Mn at the Σ13 (431)[-111] symmetric tilt grain boundary in fcc Cu, substituting for Cu, 1.02 solute atoms per nm² / r2SCAN + Landauer transport (remark: this method missed its lab check on pure metals' clean boundaries; the functionals differ widely on the added resistance; what a magnetic solute adds depends strongly on the functional; may not be converged) / specific resistance added to the clean boundary's: 0.013 fΩ m² / specific resistance: 0.155 fΩ m² / mean electron reflection probability: 15.2 % / Landauer conductance per area: 0.9809 ×10¹⁵ S/m²
substitutional Sn on the Ni site at the Σ5(310)[001] symmetric tilt grain boundary of CsCl-type NiAl, number of solute atoms per unit GB area = 1.29 nm⁻² / r2SCAN + Landauer transport (remark: this method missed its lab check on pure metals' clean boundaries; may not be converged) / specific resistance added to the clean boundary's: 0.093 fΩ m² / specific resistance: 0.668 fΩ m² / mean electron reflection probability: 40.1 % / Landauer conductance per area: 0.5997 ×10¹⁵ S/m²
S at the Σ5 (310)[001] symmetric tilt grain boundary in fcc Rh, interstitial, 1.09 solute atoms per nm² / LAK + Landauer transport (remark: the same calculation in r2SCAN missed its lab check on pure metals' clean boundaries; may not be converged) / specific resistance added to the clean boundary's: 0.001 fΩ m² / specific resistance: 0.504 fΩ m² / mean electron reflection probability: 54.5 % / Landauer conductance per area: 1.083 ×10¹⁵ S/m²
O interstitial at the asymmetric 64° (8 -9 1 12)/(3 2 -5 -18) grain boundary in hcp Ru, stability rank 2 (of 159 sites, from the most stable down) by ML interatomic potential, 0.8 solute atoms per nm² of area / LAK + Landauer transport (remark: the same calculation in r2SCAN missed its lab check on pure metals' clean boundaries) / specific resistance added to the clean boundary's: 0.030 fΩ m² / specific resistance: 0.728 fΩ m² / mean electron reflection probability (incident from the (8 -9 1 12) grain): 54.9 % / mean electron reflection probability (incident from the (3 2 -5 -18) grain): 56.7 % / Landauer conductance per area: 0.7659 ×10¹⁵ S/m²
Al-doped Σ11(332)[1-10] symmetric tilt grain boundary in bcc Mo, dopant on Mo site, 1.07 dopant atoms/nm² / LAK + Landauer transport (remark: the same calculation in r2SCAN missed its lab check on pure metals' clean boundaries; may not be converged) / specific resistance added to the clean boundary's: -0.048 fΩ m² / specific resistance: 0.909 fΩ m² / mean electron reflection probability: 51.3 % / Landauer conductance per area: 0.5641 ×10¹⁵ S/m²
CsCl-type RuAl Σ3 (112)[1-10] symmetric tilt boundary with Zn replacing Al, number of solute atoms per unit GB area = 4.59 nm⁻² / LAK + Landauer transport (remark: the same calculation in r2SCAN missed its lab check on pure metals' clean boundaries; may not be converged) / specific resistance added to the clean boundary's: 0.126 fΩ m² / specific resistance: 0.823 fΩ m² / mean electron reflection probability: 52.9 % / Landauer conductance per area: 0.6432 ×10¹⁵ S/m²
S-for-Si substitution at the (111) twin boundary of MnP-structure NiSi, number of solute atoms per unit GB area = 2.63 nm⁻² / r2SCAN + Landauer transport (remark: this method missed its lab check on pure metals' clean boundaries; may not be converged) / specific resistance added to the clean boundary's: 0.24 fΩ m² / specific resistance: 1.79 fΩ m² / mean electron reflection probability: 52.3 % / Landauer conductance per area: 0.2919 ×10¹⁵ S/m²
Mn substituting for Sc at the Σ5 (310)[001] symmetric tilt grain boundary in L12 Al3Sc, 1.89 solute atoms per nm² / LDA + Landauer transport (remark: the same calculation in r2SCAN missed its lab check on pure metals' clean boundaries; what a magnetic solute adds depends strongly on the functional; may not be converged) / specific resistance added to the clean boundary's: 0.31 fΩ m² / specific resistance: 2.08 fΩ m² / mean electron reflection probability: 54.6 % / Landauer conductance per area: 0.2631 ×10¹⁵ S/m²